{"compound": "Ni2GeSi", "space_group": "P21", "system": "(100) surface, 18.2 Å film", "method": "DFT (PBE)", "remark": "doubtful: it includes the strain energy of another functional's geometry", "surface energy [J/m2]": 0.36}
{"compound": "(010) Al5GaSb6 surface", "space_group": "Cm", "system": "13.2 Å film", "method": "SevenNet-l3i5 (machine-learned potential)", "surface energy [J/m2]": 0.48}
{"compound": "(010) ordered W0.25Mo0.75 surface", "space_group": "Cmmm", "system": "6.7 Å film", "method": "WC", "remark": "doubtful: it includes the strain energy of another functional's geometry", "surface energy [J/m2]": 3.37}
{"compound": "(10-10) Cu5Zn surface", "space_group": "P-3m1", "system": "8.8 Å film", "method": "DFT (PBE)", "remark": "doubtful: it includes the strain energy of another functional's geometry", "surface energy [J/m2]": 1.25}
{"compound": "(111) K2PtCl6-type Rb2WCl6 surface", "system": "22.7 Å film", "method": "DFT (PBEsol)", "surface energy [J/m2]": 0.08}
{"compound": "LiMgN", "space_group": "Pnma", "system": "(001) surface, 10.0 Å film", "method": "DFT (PBE)", "remark": "doubtful: it includes the strain energy of another functional's geometry", "surface energy [J/m2]": 1.82}
{"compound": "(11-20) ordered Mg0.5Hg0.25Zn0.25Te surface", "space_group": "R3m", "system": "11.4 Å film", "method": "DFT (PBE)", "surface energy [J/m2]": 0.22}
{"compound": "(100) SrNi2Ge2 surface", "space_group": "I4/mmm", "system": "6.3 Å film", "method": "DFT (PBE)", "surface energy [J/m2]": 0.99}
{"compound": "(11-20) ZrMoN2 surface", "space_group": "P-6m2", "system": "6.0 Å film", "method": "r2SCAN meta-GGA", "surface energy [J/m2]": 1.87}
{"compound": "(10-10) Tl2As2TiS6 surface", "space_group": "P-3", "system": "11.4 Å film", "method": "r2SCAN meta-GGA", "remark": "doubtful: it includes the strain energy of another functional's geometry", "surface energy [J/m2]": 0.37}
{"compound": "(110) tetragonal CaC2 surface", "system": "13.5 Å film", "method": "PBEsol+D3", "remark": "doubtful: it includes the strain energy of another functional's geometry", "surface energy [J/m2]": 0.57}
{"compound": "(11-20) AuCuSn2 surface", "space_group": "P-3m1", "system": "4.2 Å film", "method": "DFT (PBE)", "remark": "doubtful: it includes the strain energy of another functional's geometry", "surface energy [J/m2]": 0.61}
{"compound": "(0001) hexagonal Gd2O3 surface", "system": "17.3 Å film", "method": "DFT (PBEsol)", "remark": "doubtful: it includes the strain energy of another functional's geometry", "surface energy [J/m2]": 0.82}
{"compound": "(11-20) ordered Hf0.5Zr0.5N surface", "space_group": "P-6m2", "system": "9.4 Å film", "method": "PET-OMAD-S (machine-learned potential)", "surface energy [J/m2]": 2.52}
{"compound": "(100) TaW surface", "space_group": "Cmmm", "system": "6.4 Å film", "method": "PET-MAD-S 1.6 (machine-learned potential)", "surface energy [J/m2]": 3.58}
{"compound": "beta-Sn3N4", "space_group": "P63/m", "system": "(0001) surface, 8.7 Å film", "method": "DFT (PBE)", "surface energy [J/m2]": 1.52}